Compound; Space group; Case; Functional; Remark; Substitution energy [eV]
Sr₃AlO; Pm3̄m; N incorporated on the O sublattice, sublattice concentration 1/8; SCAN; doubtful: it includes the strain energy of another functional's geometry; 4.2
SrAl₂P₂; P6₃/mmc; Pb incorporated on the Al sublattice, sublattice concentration 1/12; PBEsol+D3; doubtful: it includes the strain energy of another functional's geometry; 1.4
HfNb₂WC₃; R3m; Zr incorporated on the Nb sublattice (3-fold site), sublattice concentration 1/14; MACE-MPA-0 (machine-learned potential); -; -0.2
CrRh₂Sn; P4/mmm; Ru incorporated on the Rh sublattice, sublattice concentration 1/16; GGA-PBEsol; -; 0.6